First-principles data

formula	space group	theory	result
ScPdZnSn	F4̄3m, No. 216	HSE06	DOS within ~0.2 eV of E_F 0.387 states/eV per atom; Fermi-surface average of v_F 7.210 10⁵ m/s; Hill-averaged shear modulus G_H 20.02 GPa; polycrystalline Young's modulus (Hill) 56.33 GPa; elastic stiffness coefficient c11 107.2 GPa; elastic stiffness coefficient c12 98.28 GPa
AlInSi₂O₇	C2, No. 5	r2SCAN-L	harmonic average of the effective mass of holes over crystal directions 2.420 mₑ; energy of mixing ΔE_mix (reference states: In₂Si₂O₇ and Al₂Si₂O₇, both in space group C2/m) -8.657 meV/atom